compound & case & method & magnetization integrated over the atomic spheres of the Ir at 187.58 fs [μB] & magnetization integrated over the atomic spheres of the Ir at 247.58 fs [μB] \\
\hline
uncovered Ir(100) substrate & recoil ejection of Ir from the surface, outermost Ir atom (8 Ir–Ir bonds to the surface) given a recoil energy of 9.032 eV along the outward normal, 1.18 nm² cell, 0 K, single trajectory & r2SCAN molecular dynamics & 2.43 & 2.44 \\